HSE06+BSE run on MgPbSe2 (space group Pmmn) finished: binding energy E_bind of the lowest momentum-direct exciton = 0.240 eV, lowest bright exciton energy = 1.737 eV
HSE06+BSE run on Cs2HfNa2Se4 (space group C222) finished: binding energy E_bind of the lowest momentum-direct exciton = 1.266 eV, lowest bright exciton energy = 2.691 eV
HSE06+BSE run on α-tetrafluoromethane (space group C2/c), external pressure of 4 GPa finished: binding energy E_bind of the lowest momentum-direct exciton = 3.380 eV, lowest bright exciton energy = 10.15 eV, 589 nm refractive index with excitonic contributions included = 1.402
HSE06+BSE run on tetragonal potassium niobium oxide, under biaxial strain of -1% in the (110) plane finished: binding energy E_bind of the lowest momentum-direct exciton = 0.464 eV, lowest bright exciton energy = 3.355 eV, 589 nm refractive index with excitonic contributions included = 2.404 [measured: unstrained KNbO3 (Amm2): refractive index = 2.2 (single crystal, at 633 nm)]
HSE06+BSE run on Al2O7Ti2 (space group C2/c), +0.75% axial strain in the [001] direction finished: binding energy E_bind of the lowest momentum-direct exciton = 1.520 eV, lowest bright exciton energy = 3.932 eV, 589 nm refractive index with excitonic contributions included = 2.026
HSE06+BSE run on CSe2 (space group Pnma) finished: binding energy E_bind of the lowest momentum-direct exciton = 2.229 eV
G0W0+BSE run on Li2NaS2Se2Ta (space group Fmm2) finished: binding energy E_bind of the lowest momentum-direct exciton = 1.231 eV, lowest bright exciton energy = 3.595 eV, 589 nm refractive index with excitonic contributions included = 2.164
G0W0+BSE run on gallium orthophosphate (GaPO4) (space group P6_222) finished: binding energy E_bind of the lowest momentum-direct exciton = 1.266 eV, 589 nm refractive index with excitonic contributions included = 1.529 [measured: GaPO4 (cristobalite type): refractive index = 1.56 (at 589 nm)]